DFT results

a free-standing (101) film of 8 cation layers cut from polar orthorhombic (Pca21) Hf0.5Zr0.5O2, polar axis c, Hf and Zr in alternate planes, at -1.5% biaxial strain, bare, faces named by its polarization as cut by r²SCAN+rVV10 (remark: not checked against measurements; the film left that phase as it relaxed, and what it became depends on the search) => mean cation q$_{Bader}$ (cation layer 1 from the +P face) 2.59 e, mean cation q$_{Bader}$ (cation layer 2 from the +P face) 2.64 e, mean cation q$_{Bader}$ (cation layer 3 from the +P face) 2.67 e, mean cation q$_{Bader}$ (cation layer 4 from the +P face) 2.67 e, mean cation q$_{Bader}$ (cation layer 5 from the +P face) 2.67 e, mean cation q$_{Bader}$ (cation layer 6 from the +P face) 2.67 e